Calculated properties

Within EAM (force field), the Cu-Al compound Cu3Al in P4/mmm (uniaxial strain ∥ [001]: -1.5%) is found to have an average volume per atom of 12.0 Å³/atom. Within MACE-MPA-0 (machine-learned potential), the Co-Ag-Sn compound Co3Ag3Sn2 in R3m is found to have an average volume per atom of 17.5 Å³/atom. Within PBE, SnSi2O6 in C222 ((100) in-plane biaxial strain of +1.5%) is found to have an average volume per atom of 16.8 Å³/atom. the Ni-Cu-Al compound NiCu2Al in F-43m was studied in rVV10, where its average volume per atom equals 12.2 Å³/atom.